Computed values

PBEsol run on (010)-oriented ScBiSe3 surface (space group P21/m), film thickness 7.9 Å finished: surface energy σ = 0.52 J m⁻²